## BaSr2CaTe4 (P2/m)
GGA-PBEsol results
K_0: 36 GPa

## InGa4Al3N8 (R3m)
GGA-PBEsol results
K_0: 183 GPa